We ran r²SCAN on a (111)-oriented MgRhCuAu surface [Pmmm] (terminated by MgRhCuAu over MgRhCuAu) and found that its E_vac − E_F is 4.43 eV.
When V(Ti)^{0} in gamma-TiCu (Ti-rich) is calculated with r²SCAN (remark: ends as Cu on Ti's site beside a vacancy of Cu), the unrelaxed formation energy E_f is 3.14 eV.
When a dilute Se impurity in 211 MAX phase V2AlC is calculated with r²SCAN (remark: it replaces Al; with a chemical potential of -0.67 eV for the replaced atom), the solution energy referenced to the solute's elemental chemical potential is 0.44 eV.
When V on La's site in La2O2Se [P-3m1] is calculated with r2SCAN with HSE06 band edges, the unpaired-spin count for q = +2 is 0.00, the unpaired-spin count for q = +1 is 1, the unpaired-spin count for q = 0 is 2, the unpaired-spin count for q = -1 is 3 and the unpaired-spin count for q = -2 is 4.
We ran r2SCAN+rVV10 on KHICl [Pm] and found that its exfoliation energy normalised by in-plane area is 9.9 meV Å⁻², its exfoliation energy E_exf is 55 meV atom⁻¹, its exfoliation energy of the unrelaxed monolayer is 33.8 meV Å⁻² and its vacuum level shift ΔE_vac across the layer is 0.07 eV.
When the (001) surface of CaAlF5 [P21/c] (ending in F over F and Al) is calculated with r²SCAN, the γ_surf is 0.53 J/m².
We ran r²SCAN on a (10-11)-oriented Ta5S8 surface [P63/mmc] (terminated by half a layer of S over 2 S and 4 Ta) and found that its E_vac − E_F is 4.50 eV.
When Gd on Al's site in α-Al2O3 [R-3c] is calculated with r2SCAN with HSE06 band edges, the ZPL position for electron capture by a center of charge +1 is 6.82 eV, the reorganization energy for electron capture by the q = +1 defect is 1.60 eV, the average phonon energy ⟨ħω⟩ for electron trapping at a defect of charge +1 is 84 meV, the Huang–Rhys factor S (lower bound, electron capture, q = +1) is 19.1, the classical electron capture barrier for charge state +1 is 4.24 eV and the emission maximum assuming radiative electron capture by a center of charge +1 is 5.22 eV.
We ran r2SCAN with HSE06 band edges on Sb(Ge) in Cu2HgGeSeS3 [Cm] (in the growth limit that most favours this defect) and found that its formation energy (E_F = E_g/2) is 1.07 eV.
We ran r²SCAN on a dilute Cu impurity in Ni3B [Pnma] (remark: it replaces Ni; with a chemical potential of -0.1 eV for the replaced atom) and found that its solution energy referenced to the solute's elemental chemical potential is 0.18 eV.
We ran r²SCAN on a (001)-oriented MgHf5N6 surface [C2/m] (terminated by half a layer of MgHf2 over 3 N) and found that its γ_surf is 2.51 J/m².
When the (110) surface of Ta5B2P [I4/mcm] (ending in half a plane of Ta over Ta2P2 and, on the other side, ending in half a plane of Ta over B) is calculated with r²SCAN, the mean surface excess energy per unit area is 3.26 J/m² and the average isotropic surface stress (positive = tensile) is 3.6 N/m.
We ran HSE06 on LaHBrF [R-3m] and found that its computed band gap energy E_g of the free-standing monolayer is 5.51 eV.
We ran r²SCAN on the (110) surface of KMgPO4·H2O [Pmn21] (ending in H over O and O, from the bulk band edges) and found that its valence band maximum below the vacuum level is 6.23 eV.
We ran r2SCAN+rVV10 on PdPoBr2 [P21/m] and found that its cell volume per atom is 27.1 Å³/atom.
When V(Sr)^{0} in orthorhombic Sr2Si [Pnma] (Wyckoff 4c, x = 0.15, y = 0.25, z = 0.58, strontium-rich) is calculated with r²SCAN, the unrelaxed formation energy E_f is 3.13 eV.
We ran r²SCAN on dilute C(S) in V5S4 [I4/m] and found that its enthalpy of solution at saturation is 1.73 eV, its change in volume on solute incorporation is -6.3 Å³ per solute atom and its impurity moment μ_imp is 0.1 Bohr magnetons.
When Mg2Si5N8 [Cc] is calculated with r²SCAN, the energy above hull (E_hull) is 56 meV atom⁻¹, the atomisation energy per atom is 5.61 eV/atom and the density is 2.97 g/cc.
When Sb(Sn) in MgBeSn2P4 [I-4] (site multiplicity 2, Wyckoff letter b, coordinates 0, 0, 0.5) is calculated with r2SCAN with HSE06 band edges, the unpaired-spin count for q = +1 is 0.00 and the unpaired-spin count for q = 0 is 1.
We ran r²SCAN on a (110)-oriented ScRuGa surface [Imma] (terminated by half a layer of RuGa over Sc) and found that its half the trace of the surface stress tensor (tensile positive) is 1.6 N/m.
We ran HSE06 on Se(I) in alpha-ZrI2 [P21/m] (Wyckoff 2e, x = 0.95, y = 0.25, z = 0.65) and found that its (0/-1) defect level above the top of the valence band is 0.63 eV and its (0/-1) defect level below the bottom of the conduction band is 0.02 eV.
When Sr(Ag) in AgAl3As2Se2 [P-4m2] is calculated with HSE06, the (+1/0) defect level above the top of the valence band is 2.03 eV and the (+1/0) defect level below the bottom of the conduction band is 0.03 eV.
When a (010)-oriented K3DyAs2S8 surface [C2/c] (terminated by half a layer of K over KS2, from the bulk band edges) is calculated with HSE06 (remark: 4f levels left out), the EA is 2.45 eV.
When a (100)-oriented BiMnVO5 surface [P-1] (terminated by BiO over O, from the bulk band edges) is calculated with r2SCAN+U, the EA is 2.90 eV.